First-principles data

r2SCAN+rVV10 predicts that Sc on the Mo site (ScMo) in hexagonal molybdenum(IV) telluride has a Q_Bader(Sc), q = -1 of 1.52 e, a Q_Bader(Sc), q = -2 of 1.51 e and a Q_Bader(Sc), q = -3 of 1.49 e.
r2SCAN+rVV10 gives Sc on the Ge site (ScGe) in ordered GeSe0.25S0.75 in P-1 (ordered-alloy cell, site 2i, S coordination number 3, mean interatomic distance to these S atoms 2.44 Å) a Q_Bader(Sc), q = +1 of 1.84 e.